Computed values

Task: estimate the GFN1-xTB (tight binding) result for hexagonal WMoS4 [P-6m2] (+2% biaxial strain in the (0001) plane, other dimensions held) (remark: doubtful: it relaxed to a cell whose proportions differ from the given one's by over 8%).
Answer: energy relative to the unstrained cell 9.107 meV/atom and mean in-plane stress, positive in tension 4.045 GPa

Task: estimate the PBE+rVV10L result for trigonal WVS2Se2 [P3m1] (+1% biaxial strain in the (0001) plane).
Answer: density of states within about 0.2 eV of the Fermi level 0.253 states/eV per atom, spin polarisation near the Fermi level -49.96 % and largest spin moment on one atom 0.778 μB

Task: estimate the PBE+D3 result for In3GaPSb2As [Pmm2] (-3% uniaxial strain along [001]).
Answer: energy relative to the unstrained cell 3.746 meV/atom and uniaxial stress, positive in tension -1.232 GPa

Q: What does SevenNet-l3i5 (machine-learned potential) give for tetragonal PbCdF4 [P4/mmm]?
A: The lowest optical phonon at the zone centre (negative if imaginary) is 73.69 cm⁻¹.

Task: estimate the GGA-PBE result for orthorhombic CoPtSi2 [Pmm2].
Answer: formation energy -0.5 eV per atom

Q: What does DFT-LDA give for orthorhombic Ti2Ni2GeSi [Pmn2_1] (remark: doubtful: the average over energy may be far from the value at the Fermi level itself, and can even change the other way)?
A: The density of states within about 0.4 eV of the Fermi level is 0.520 states/eV per atom.

Task: estimate the r²SCAN result for rock-salt LaP [Fm-3m] (remark: doubtful).
Answer: density of states within about 0.2 eV of the Fermi level 0.046 states/eV per atom

Task: estimate the r²SCAN result for monoclinic Mg2CdZnO4 [Pm].
Answer: lowest optical phonon at the zone centre (negative if imaginary) 80.37 cm⁻¹

Q: What does MEAM (force field) give for α-Ti [P63/mmc] (+2.4% biaxial strain in the (0001) plane, other dimensions held)?
A: The energy relative to the unstrained cell is 14.79 meV/atom and the mean in-plane stress, positive in tension is 5.290 GPa.

Q: What does CHGNet 0.3.0 (machine-learned potential) give for ZnNi2O4 spinel (-1% biaxial strain in the (111) plane)?
A: The energy relative to the unstrained cell is 0.481 meV/atom and the mean in-plane stress, positive in tension is -1.571 GPa.

Task: estimate the PET-OMat-S (machine-learned potential) result for orthorhombic PdCoSi2 [Pmc2_1].
Answer: bulk modulus 166 GPa

Task: estimate the revPBE result for cubic Ni2AuSn [F-43m].
Answer: volume 16 Å³ per atom

Task: estimate the GGA-PBEsol result for monoclinic In3GaP4 [Cm] (+0.5% uniaxial strain along [001]).
Answer: volume 24 Å³ per atom

Task: estimate the GGA-PBEsol result for orthorhombic PbBr2 [Pnma] (on the lattice of PbCl2).
Answer: mean distance to the nearest neighbour 2.959 Å and mean distance from the Br site to its first shell of neighbours 3.009 Å

Q: What does r²SCAN give for trigonal In3Al3N2Sb4 [P3m1]?
A: The density is 5.172 g/cm³, the mean distance to the nearest neighbour is 2.353 Å, the lattice constant a is 4.130 Å, the lattice constant c is 20.44 Å and the mean distance from the N site to its 4 nearest neighbours is 2.294 Å.

Task: estimate the GGA-PBEsol result for rhombohedral MgZn4O5 [R3m].
Answer: formation energy -1.7 eV per atom

Task: estimate the DFT-LDA result for cubic Ag2NiSn [Fm-3m].
Answer: volume 16 Å³ per atom

Q: What does PET-OMAD-S (machine-learned potential) give for rhombohedral PtAgIr3 [R3m]?
A: The elastic constant C44 is 90.03 GPa, the Poisson's ratio (Hill average) is 0.302, the longitudinal speed of sound in a polycrystal is 4.665 km/s, the transverse speed of sound in a polycrystal is 2.483 km/s and the elastic Debye temperature is 337.4 K.

Q: What does MACE-MPA-0 (machine-learned potential) give for tetragonal MgSc2O4 [I4/mmm] (remark: without LO-TO splitting)?
A: The highest zone-center phonon is 861 cm⁻¹.

Task: estimate the Stillinger-Weber (force field) result for a sheet of WTeSe (+1.5% biaxial strain in its plane).
Answer: energy relative to the unstrained cell 5.890 meV/atom and mean in-plane stress, positive in tension 1.805 N/m

Q: What does GW (G₀W₀@PBE) give for tetragonal AlTaO4 [P-4m2]?
A: The calculated smallest direct gap is 4.582 eV.

Q: What does revTPSS give for MnSiCO [Cm] (+0.75% biaxial strain in the (001) plane)?
A: The hole mass (harmonic mean over directions) is 1.151 m_e and the largest spin moment on one atom is 4.169 μB.

Task: estimate the GGA-PBEsol result for GaAl2F9 [P4/mmm] (-1.5% uniaxial strain along [110]).
Answer: mean transverse strain 0.499 %

Q: What does GGA-PBEsol give for AgFeF4 [Cmmm] (-1.5% uniaxial strain along [100])?
A: The magnetic moment is 0.0 μB per atom.